Calculated properties

Formula & Space group & System & Theory & Remark & Result \\
\hline
cubic BAs (boron arsenide) & No. 216 & iron on the boron sublattice at the As-core 30° Shockley partial dislocation, Burgers vector 1/6⟨112⟩, line along ⟨110⟩, glide plane (111), core structure: glide set, with its core atoms paired along the line, one defect per 13.5 Å of line & DFT-r2SCAN & - & shortest bond length of Fe at the dislocation core in the -2 charge state 2.24 Å; q_Löwdin(Fe) at the dislocation core, defect charge q = -2 0.78 e; Hirshfeld magnetic moment of Fe at the dislocation core in charge state -2 2.55 Bohr magnetons; lowest-energy site to core center distance (q = -2) 1.5 Å; excess Voronoi volume, in the undecorated dislocation core, of the lowest-energy site for defect charge -2 -0.2 % \\
W & Im-3m & Fe on W's site at the ⟨100⟩ edge dislocation, Burgers vector ⟨100⟩, line along ⟨011⟩, glide plane (011), one defect per 8.9 Å of line & DFT-PBEsol & - & Fe nearest-neighbour distance in bulk 2.71 Å; Löwdin charge of Fe in the bulk 0.52 e; m$_{Hirshfeld}$(Fe) in the bulk 2.18 Bohr magnetons \\
interstitial Fe in organosilicate glass (SiCOH) with a CH3/Si ratio of 2/3 & - & net charge +1, mean of per-cell minimum-energy sites & DFT-r2SCAN & this method missed its lab check; the glass is a bond-switching model & nearest-neighbour distance from Fe 2.04 Å \\